First-principles data

We ran r²SCAN+rVV10 on KLuO<sub>2</sub> (P6<sub>3</sub>/mmc, hexagonal) and found that its total magnetic moment per atom is 0.0 μB per atom.
When LaUPt<sub>2</sub> (Pmmn, orthorhombic) is calculated with DFT (r2SCAN), the bulk modulus B<sub>0</sub> is 99 GPa.